First-principles data

GdSeO3Cl in No. 62, N at the O position (2-fold site), 1 in 12 by GGA-PBEsol -> lattice parameter a 7.171 Å, cell parameter along the b axis 7.027 Å, cell length c 8.934 Å, d_avg (doped site to nearest atom) 1.688 Å, relative change in volume per atom 0.198 %
FrCrSe2 in No. 160 by r²SCAN -> lattice parameter a 3.914 Å, cell length c 24.65 Å, mass density 6.594 g/cm³, mean nearest-neighbor separation 2.850 Å, shortest interatomic distance 2.608 Å